Calculated properties

Pm-3m RbGeI3(110) on F-43m InP(110) | r2SCAN+rVV10 | interface separation energy: 0.297 J m⁻² | d_min (film–substrate): 3.08 angstrom | interfacial dipole: -0.621 eV
film of fcc Co(111) on cubic TiC(100) | r2SCAN+rVV10 | interface separation energy: 3.44 J m⁻² | d_min (film–substrate): 2.07 angstrom | work function difference (Co minus TiC): 0.399 eV
film of tetragonal MoSi₂(110) on hexagonal MoTe₂(0001), lattice match 2 | r2SCAN+rVV10 (remark: this method failed a lab check: work of separation) | interface separation energy: 0.801 J m⁻²
film of marcasite-type CuSe₂(010) on fcc Au(111), lattice match 2 | r2SCAN+rVV10 | interface separation energy: 1.04 J m⁻² | d_min (film–substrate): 2.54 angstrom | work function difference (CuSe₂ minus Au): -0.0952 eV
film of trigonal BaMg₂P₂(0001) on hexagonal WSe₂(0001) | r2SCAN+rVV10 | interface separation energy: 0.396 J m⁻² | d_min (film–substrate): 2.99 angstrom | interfacial dipole: -0.0930 eV
R-3m Ba2PCl(10-14) on P63/mmc BaNiO3(11-20), fit 2 | r2SCAN+rVV10 | interface separation energy: 1.37 J m⁻² | d_min (film–substrate): 1.61 angstrom | interfacial dipole: -1.27 eV
film of ilmenite-type CaSnO₃(011̄2) on cubic ZrO₂(111) | r2SCAN+rVV10 | interface separation energy: 1.48 J m⁻² | d_min (film–substrate): 2.02 angstrom | interfacial dipole: -1.37 eV
film of orthorhombic BaTiO₃(100) on rhombohedral TlBiS₂(011̄2) | r2SCAN+rVV10 | interface separation energy: 0.895 J m⁻² | d_min (film–substrate): 2.45 angstrom | interfacial dipole: -0.359 eV